First-principles data

Calculations on HgAl2SnBr4 (C2/m) with DFT (PBEsol) yield a mean nearest-neighbour (NN) distance of aluminum for a coordination number of 8 of 3.183 Å.

With DFT (r2SCAN), we obtain for V3Mn6Al2Ga (Immm) (remark: doubtful) a mean nearest-neighbour (NN) distance of aluminum for a coordination number of 8 of 2.621 Å.

Calculations on Sc3Ir3Rh3AlGa2 (Imm2) with DFT (r2SCAN) yield a mean nearest-neighbour (NN) distance of aluminum for a coordination number of 8 of 2.669 Å.